Simulation summary

r2SCAN+rVV10 gives the reaction HBr(g) → HBr(surface, split or whole) on initially clean Si(100)-p(2×2) with buckled dimers after adsorption of 3.4 HBr molecules per nm² (1.18 nm² cell) (remark: this method missed its lab check on metals) a mean differential reaction energy over the range from zero to this coverage of -3.07 eV and an avg. reaction energy, initial coverage 1.7 nm⁻², final coverage as stated of -3.12 eV.

HSE06//r2SCAN+rVV10 predicts that the reaction OH(surface) + HCl(g) → Cl(surface) + H2O(g) on m-HfO$_2$($\bar{1}$11) with 2.3 terminal and 2.3 bridging OH nm⁻², after Cl substitution of 4.6 OH nm⁻² (1.31 nm² cell) (remark: not checked against measurements) has a mean differential reaction energy over the range from zero to this coverage of -0.26 eV and an avg. reaction energy, initial coverage 3.1 nm⁻², final coverage as stated of -0.02 eV.

r2SCAN+rVV10 predicts that the reaction I(g) → I(surface) on I adsorbed on clean Al(110), coverage 2.2 nm⁻² (0.90 nm² cell) (remark: this method missed its lab check) has a mean differential reaction energy over the range from zero to this coverage of -2.81 eV.

rev-vdW-DF2//r2SCAN+rVV10 gives the reaction NH2(surface) + HCl(g) → Cl(surface) + NH3(g) on (0001)-oriented AlN with NH$_2$ (θ = 0.75) and NH$_3$ (θ = 0.25) on separate top Al atoms, after Cl-for-NH$_2$ substitution at an areal density of 6.0 × 10¹⁴ cm⁻² (1.00 nm² cell) (remark: not checked against measurements; a rebuilt layer, which a real surface needn't reach; the polar slab has an unscreened field) a mean differential reaction energy over the range from zero to this coverage of -0.84 eV and an avg. reaction energy, initial coverage 3.0 nm⁻², final coverage as stated of -0.72 eV.